{"formula": "amorphous InGaZnO4 (a-InGaZnO4)", "case": "O atom (bonded to 1 In, 1 Ga and 1 Zn; 2.43 Å from the defect) at interstitial H (charge -1; as H on metal; nearest metals Ga at 1.6 Å, Zn at 1.8 Å, Ga at 2.9 Å, In at 3.0 Å and Ga at 3.2 Å)", "xc": "LAK on r2SCAN geometries", "remark": "such values missed their lab check; a learned potential made the glass; usually not the lowest form at this charge", "¹⁷O C_Q [MHz]": 5.03}